Q: What does SCAN give for KRuSn2O6 (P4/mmm) (remark: doubtful)?
A: The effective mass of electrons is 0.97 mₑ.